Simulation summary

With r²SCAN+U, we obtain for murdochite-type MnMg6O8 a Vzz(Mg) of 0.63 ×10²¹ V/m², a magnesium electric field gradient (EFG) asymmetry parameter of 0.33, an absolute value of eQV_zz/h at the magnesium nucleus of 3.01 MHz, a maximum magnesium nuclear quadrupole resonance (NQR) frequency of 0.886 MHz, a Vzz(Mn) of 0.008 ×10²¹ V/m² and a manganese electric field gradient (EFG) asymmetry parameter of 0.00.
Calculations on Ba2Zn6Ge3 [P-62m] with DFT (r2SCAN) yield a Vzz(Ba) of 0.06 ×10²¹ V/m², a barium electric field gradient (EFG) asymmetry parameter of 0.00, an absolute value of eQV_zz/h at the barium nucleus of 0.339 MHz, a maximum barium nuclear quadrupole resonance (NQR) frequency of 0.169 MHz, a Vzz(Ge) of -5.08 ×10²¹ V/m² and a germanium electric field gradient (EFG) asymmetry parameter of 0.45.
Calculations on NaP4N7 [C2/c] with DFT (r2SCAN) yield a Vzz(Na) of -0.38 ×10²¹ V/m², a sodium electric field gradient (EFG) asymmetry parameter of 0.98, an absolute value of eQV_zz/h at the sodium nucleus of 0.966 MHz and a maximum sodium nuclear quadrupole resonance (NQR) frequency of 0.554 MHz.
Calculations on Ba6Sb2PBr3 [C2/m] with r²SCAN+rVV10 yield a Vzz(Sb) of 5.40 ×10²¹ V/m², an antimony electric field gradient (EFG) asymmetry parameter of 0.02, an absolute value of eQV_zz/h at the antimony nucleus of 70.8 MHz, a maximum antimony nuclear quadrupole resonance (NQR) frequency of 21.3 MHz, a Vzz(P) of 1.30 ×10²¹ V/m² and a phosphorus electric field gradient (EFG) asymmetry parameter of 0.09.
With DFT (r2SCAN), we obtain for BaAg2RuF8 [P2/m] a Vzz(Ru) of 18.8 ×10²¹ V/m², a ruthenium electric field gradient (EFG) asymmetry parameter of 0.41, an absolute value of eQV_zz/h at the ruthenium nucleus of 209 MHz and a maximum ruthenium nuclear quadrupole resonance (NQR) frequency of 60.8 MHz.
Calculations on NaSeO2Cl [P21/m] with DFT (r2SCAN) yield a Vzz(Cl) of -1.34 ×10²¹ V/m², a chlorine electric field gradient (EFG) asymmetry parameter of 0.92, an absolute value of eQV_zz/h at the chlorine nucleus of 2.64 MHz and a maximum chlorine nuclear quadrupole resonance (NQR) frequency of 1.49 MHz.
With r²SCAN+rVV10, we obtain for Tl4SeI2 [Pbam] a Vzz(Se) of -5.39 ×10²¹ V/m², a selenium electric field gradient (EFG) asymmetry parameter of 0.40, a Vzz(I) of 11.4 ×10²¹ V/m², an iodine electric field gradient (EFG) asymmetry parameter of 0.13, an absolute value of eQV_zz/h at the iodine nucleus of 190 MHz and a maximum iodine nuclear quadrupole resonance (NQR) frequency of 56.8 MHz.
Calculations on Be4H7Br [Pmn2_1] with DFT (r2SCAN) yield a Vzz(Br) of -22.7 ×10²¹ V/m², a bromine electric field gradient (EFG) asymmetry parameter of 0.67, an absolute value of eQV_zz/h at the bromine nucleus of 170 MHz and a maximum bromine nuclear quadrupole resonance (NQR) frequency of 90.9 MHz.
Calculations on Re3Te4Br [P-1] with r²SCAN+rVV10 yield a Vzz(Br) of 39.8 ×10²¹ V/m², a bromine electric field gradient (EFG) asymmetry parameter of 0.02, an absolute value of eQV_zz/h at the bromine nucleus of 297 MHz and a maximum bromine nuclear quadrupole resonance (NQR) frequency of 149 MHz.
With DFT (r2SCAN), we obtain for parafransoletite (Ca3Be2(HPO4)2(PO4)2·4H2O) a Vzz(Be) of 0.12 ×10²¹ V/m², a beryllium electric field gradient (EFG) asymmetry parameter of 0.41, an absolute value of eQV_zz/h at the beryllium nucleus of 0.153 MHz and a maximum beryllium nuclear quadrupole resonance (NQR) frequency of 0.079 MHz.
Calculations on RbK3N4O12 [R32] with DFT (r2SCAN) yield a Vzz(Rb) of -2.14 ×10²¹ V/m², a rubidium electric field gradient (EFG) asymmetry parameter of 0.00, an absolute value of eQV_zz/h at the rubidium nucleus of 6.92 MHz, a maximum rubidium nuclear quadrupole resonance (NQR) frequency of 3.46 MHz, a Vzz(K) of -0.32 ×10²¹ V/m² and a potassium electric field gradient (EFG) asymmetry parameter of 0.27.
Calculations on MgRbHF2 [P4/mmm] with DFT (r2SCAN) yield a Vzz(Rb) of -0.48 ×10²¹ V/m², a rubidium electric field gradient (EFG) asymmetry parameter of 0.00, an absolute value of eQV_zz/h at the rubidium nucleus of 1.54 MHz, a maximum rubidium nuclear quadrupole resonance (NQR) frequency of 0.772 MHz, a Vzz(Mg) of 0.23 ×10²¹ V/m² and a magnesium electric field gradient (EFG) asymmetry parameter of 0.00.
Calculations on Co2Fe7 [P-3m1] with DFT (r2SCAN) yield a Vzz(Co) of -0.06 ×10²¹ V/m², a cobalt electric field gradient (EFG) asymmetry parameter of 0.00, an absolute value of eQV_zz/h at the cobalt nucleus of 0.583 MHz and a maximum cobalt nuclear quadrupole resonance (NQR) frequency of 0.125 MHz.
Calculations on Mg5Y [P-62m] with DFT (r2SCAN) yield a Vzz(Y) of 0.42 ×10²¹ V/m² and an yttrium electric field gradient (EFG) asymmetry parameter of 0.00.
Calculations on Al2GaAg [R-3m] with DFT (r2SCAN) yield a Vzz(Al) of -0.97 ×10²¹ V/m², an aluminum electric field gradient (EFG) asymmetry parameter of 0.00, an absolute value of eQV_zz/h at the aluminum nucleus of 3.43 MHz and a maximum aluminum nuclear quadrupole resonance (NQR) frequency of 1.03 MHz.
With r²SCAN+rVV10, we obtain for C10H16N4O9Pb [P-1] a Vzz(Pb) of -5.45 ×10²¹ V/m² and a lead electric field gradient (EFG) asymmetry parameter of 0.50.
Calculations on Ga2Se3O9 [P6_3/m] with DFT (r2SCAN) yield a Vzz(Ga) of -0.56 ×10²¹ V/m², a gallium electric field gradient (EFG) asymmetry parameter of 0.00, an absolute value of eQV_zz/h at the gallium nucleus of 2.30 MHz, a maximum gallium nuclear quadrupole resonance (NQR) frequency of 1.15 MHz, a Vzz(Se) of -34.9 ×10²¹ V/m² and a selenium electric field gradient (EFG) asymmetry parameter of 0.07.
With DFT (r2SCAN), we obtain for Ti3MgLa2Ca2O12 [P2_1/c] a Vzz(Ca) of -1.99 ×10²¹ V/m², a calcium electric field gradient (EFG) asymmetry parameter of 0.11, an absolute value of eQV_zz/h at the calcium nucleus of 1.97 MHz, a maximum calcium nuclear quadrupole resonance (NQR) frequency of 0.421 MHz, a Vzz(La) of 11.1 ×10²¹ V/m² and a lanthanum electric field gradient (EFG) asymmetry parameter of 0.93.
With r²SCAN+U+rVV10, we obtain for Cs2RbMnCl6 [I4/mmm] a Vzz(Cs) of 2.10 ×10²¹ V/m², a cesium electric field gradient (EFG) asymmetry parameter of 0.00, an absolute value of eQV_zz/h at the cesium nucleus of 0.174 MHz, a maximum cesium nuclear quadrupole resonance (NQR) frequency of 0.037 MHz, a Vzz(Rb) of -3.32 ×10²¹ V/m² and a rubidium electric field gradient (EFG) asymmetry parameter of 0.00.
With r²SCAN+U+rVV10, we obtain for CoCl3F4 [P-1] a Vzz(Co) of 17.8 ×10²¹ V/m², a cobalt electric field gradient (EFG) asymmetry parameter of 0.10, an absolute value of eQV_zz/h at the cobalt nucleus of 181 MHz and a maximum cobalt nuclear quadrupole resonance (NQR) frequency of 38.8 MHz.
Calculations on MnNbS4 [P2/m] with r²SCAN+rVV10 yield a Vzz(Mn) of 2.14 ×10²¹ V/m², a manganese electric field gradient (EFG) asymmetry parameter of 0.09, an absolute value of eQV_zz/h at the manganese nucleus of 17.1 MHz, a maximum manganese nuclear quadrupole resonance (NQR) frequency of 5.11 MHz, a Vzz(Nb) of 5.66 ×10²¹ V/m² and a niobium electric field gradient (EFG) asymmetry parameter of 0.29.
With DFT (r2SCAN), we obtain for V2IrTe6 [C2/m] a Vzz(V) of 4.21 ×10²¹ V/m², a vanadium electric field gradient (EFG) asymmetry parameter of 0.05, an absolute value of eQV_zz/h at the vanadium nucleus of 5.29 MHz and a maximum vanadium nuclear quadrupole resonance (NQR) frequency of 1.13 MHz.
With DFT (r2SCAN), we obtain for Ga4Au2Na [Pnma] a Vzz(Na) of 0.37 ×10²¹ V/m², a sodium electric field gradient (EFG) asymmetry parameter of 0.32, an absolute value of eQV_zz/h at the sodium nucleus of 0.919 MHz and a maximum sodium nuclear quadrupole resonance (NQR) frequency of 0.467 MHz.
Calculations on Tl2Zn(SO4)2·6H2O [P21/c] with DFT (r2SCAN) yield a Vzz(S) of -0.72 ×10²¹ V/m², a sulfur electric field gradient (EFG) asymmetry parameter of 0.69, an absolute value of eQV_zz/h at the sulfur nucleus of 1.21 MHz and a maximum sulfur nuclear quadrupole resonance (NQR) frequency of 0.651 MHz.
Calculations on IrGa [P213] with DFT (r2SCAN) yield a Vzz(Ga) of -6.71 ×10²¹ V/m², a gallium electric field gradient (EFG) asymmetry parameter of 0.00, an absolute value of eQV_zz/h at the gallium nucleus of 27.8 MHz and a maximum gallium nuclear quadrupole resonance (NQR) frequency of 13.9 MHz.
With r²SCAN+U, we obtain for CuSrAtO6 [P312] a Vzz(Sr) of -4.91 ×10²¹ V/m², a strontium electric field gradient (EFG) asymmetry parameter of 0.00, an absolute value of eQV_zz/h at the strontium nucleus of 36.2 MHz, a maximum strontium nuclear quadrupole resonance (NQR) frequency of 6.03 MHz, a Vzz(Cu) of 0.87 ×10²¹ V/m² and a copper electric field gradient (EFG) asymmetry parameter of 0.05.
Calculations on RhLaPO [P4/nmm] with DFT (r2SCAN) yield a Vzz(P) of -2.37 ×10²¹ V/m², a phosphorus electric field gradient (EFG) asymmetry parameter of 0.00, a Vzz(O) of 1.05 ×10²¹ V/m², an oxygen electric field gradient (EFG) asymmetry parameter of 0.00, an absolute value of eQV_zz/h at the oxygen nucleus of 0.648 MHz and a maximum oxygen nuclear quadrupole resonance (NQR) frequency of 0.194 MHz.
With DFT (r2SCAN), we obtain for YCaSi3 [Cmcm] a Vzz(Ca) of 0.65 ×10²¹ V/m², a calcium electric field gradient (EFG) asymmetry parameter of 0.92, an absolute value of eQV_zz/h at the calcium nucleus of 0.644 MHz, a maximum calcium nuclear quadrupole resonance (NQR) frequency of 0.126 MHz, a Vzz(Y) of -0.96 ×10²¹ V/m² and an yttrium electric field gradient (EFG) asymmetry parameter of 0.52.
Calculations on KAgCoBr4 [I-4] with r²SCAN+U+rVV10 yield a Vzz(K) of 0.55 ×10²¹ V/m², a potassium electric field gradient (EFG) asymmetry parameter of 0.00, an absolute value of eQV_zz/h at the potassium nucleus of 0.799 MHz, a maximum potassium nuclear quadrupole resonance (NQR) frequency of 0.399 MHz, a Vzz(Ag) of 2.40 ×10²¹ V/m² and a silver electric field gradient (EFG) asymmetry parameter of 0.00.
Calculations on NpOI [P4/nmm] with r²SCAN+rVV10 yield a Vzz(O) of 0.48 ×10²¹ V/m², an oxygen electric field gradient (EFG) asymmetry parameter of 0.98, an absolute value of eQV_zz/h at the oxygen nucleus of 0.297 MHz, a maximum oxygen nuclear quadrupole resonance (NQR) frequency of 0.079 MHz, a Vzz(I) of -3.75 ×10²¹ V/m² and an iodine electric field gradient (EFG) asymmetry parameter of 0.27.
With DFT (r2SCAN), we obtain for ZnNi16Ca2 [R3m] a Vzz(Zn) of 2.05 ×10²¹ V/m², a zinc electric field gradient (EFG) asymmetry parameter of 0.00, an absolute value of eQV_zz/h at the zinc nucleus of 6.04 MHz and a maximum zinc nuclear quadrupole resonance (NQR) frequency of 1.81 MHz.
Calculations on CoLa3Te [Pnma] with r²SCAN+rVV10 yield a Vzz(Co) of 16.3 ×10²¹ V/m², a cobalt electric field gradient (EFG) asymmetry parameter of 0.30, an absolute value of eQV_zz/h at the cobalt nucleus of 166 MHz, a maximum cobalt nuclear quadrupole resonance (NQR) frequency of 35.2 MHz, a Vzz(Te) of 4.51 ×10²¹ V/m² and a tellurium electric field gradient (EFG) asymmetry parameter of 0.24.